DFT results

bcc Nb Σ5 (210)[001] symmetrical tilt grain boundary with C impurity, minimum-energy interstitial configuration, one solute per 0.98 nm² | r2SCAN (remark: this method missed its lab check) | ΔE$_{seg}$ from a bulk Nb interstitial site (negative = attractive): -0.74 eV